compound, space group, system, experimental value, method, remark, E_f [eV per atom]
TiZr2Ga2, P4/mbm, -, -, r2SCAN meta-GGA, -, -0.62
MgAu7Al2, I4/mmm, -, -, DFT (PBEsol), -, -0.35
CsRbI2Cl12, R-3m, -, -, DFT (PBEsol), -, -0.75
GaAl4As3Sb2, I-4m2, -, -, DFT (PBEsol), -, -0.25
Ta4MoRuC2N4, Cm, -, -, vdW-DF, -, -0.60
ZrTeS2, Pm, -, -, rev-vdW-DF2, -, -1.11
Lu2S2Te, Immm, -, -, DFT (PBEsol), -, -1.80
Al4SnSiSe2, I-4, -, -, r2SCAN meta-GGA, -, -0.32
Hg2Mg3ZnSSe5, Cm, -, -, r2SCAN meta-GGA, -, -0.95
CsRbPdSe2, Imm2, -, -, r2SCAN+SOC, doubtful: it includes the strain energy of another functional's geometry, -1.05
Pd3AgCuAu3In4, P3m1, -, -, SevenNet-0 (machine-learned potential), -, -0.24
BaZrNb2O8, P-3m1, -, -, SevenNet-l3i5 (machine-learned potential), -, -2.83
LuScAg4O8, I-4, -, -, DFT (PBEsol), -, -1.36
Ba3Mg6Pt3Ag2Au, Fmm2, -, -, HSE06 hybrid DFT, -, -0.59
GeP, R3m, "sheet, 1 layer", -, rVV10, -, 0.06
Ta3Zn2N, P4_132, -, -, DFT-LDA, doubtful: it includes the strain energy of another functional's geometry, -0.68
Ta3Te2, I4/mmm, "isolated sheet, 1 layer", -, rMS-RPBEl, doubtful: it includes the strain energy of another functional's geometry, -0.26
K2CdSnS4, C2, -, -, DFT (PBEsol), -, -0.87
Hf2PdCu2, P4/mbm, -, -, SevenNet-l3i5 (machine-learned potential), doubtful: it relaxed to a cell whose proportions differ from the given one's by over 8%, -0.35
SrRh2As2, P2_1/c, -, -, PET-OMAD-S (machine-learned potential), -, -0.79
NbW3Mo8, Cmmm, -, -, r2SCAN+D3(BJ)-ATM+SOC, -, -0.02
RbNaCdTe2, Cccm, -, -, DFT (PBEsol), -, -0.77
Y3Sn2Ge2, Cmcm, -, -, BLYP, doubtful: it includes the strain energy of another functional's geometry, -0.60
CuSbS2, C2/c, -, "CuSbS2 (Pnma): formation enthalpy = -119 kJ/mol (298 K, EMF)", MS-B86bl, doubtful: it includes the strain energy of another functional's geometry, 0.00